Within HSE06 hybrid DFT, C17H16O4 in P1 is found to have a calculated minimum direct band gap of 4.12 eV and a calculated fundamental gap including spin–orbit effects of 3.98 eV. Within HSE06 hybrid DFT, CdV<sub>2</sub>(P<sub>2</sub>O<sub>7</sub>)<sub>2</sub> in P-1 is found to have a calculated minimum direct band gap of 3.06 eV. Within HSE06 hybrid DFT, SnTa2O6 in C2/m is found to have a calculated minimum direct band gap of 3.77 eV, a calculated fundamental gap including spin–orbit effects of 3.22 eV and a calculated minimum vertical band gap in the presence of SOC of 3.71 eV. Cu6AmO8Cl in Fm-3m was studied in HSE06 hybrid DFT, where its calculated minimum direct band gap equals 0.42 eV. Within HSE06 hybrid DFT, Fe<sub>5</sub>P<sub>6</sub>TeO<sub>24</sub> in P1 is found to have a calculated minimum direct band gap of 0.58 eV and a calculated fundamental gap including spin–orbit effects of 0.59 eV. elpasolite Cs<sub>2</sub>NaMoCl<sub>6</sub> was studied in HSE06 hybrid DFT, where its calculated minimum direct band gap equals 3.61 eV. Within HSE06 hybrid DFT, LaHP<sub>2</sub>O<sub>7</sub>·3H<sub>2</sub>O in Aea2 is found to have a calculated minimum direct band gap of 7.15 eV and a calculated fundamental gap including spin–orbit effects of 7.13 eV. Within HSE06 hybrid DFT, ErTmO<sub>2</sub>S in P3m1 (remark: 4f levels left out) is found to have a calculated minimum direct band gap of 4.28 eV.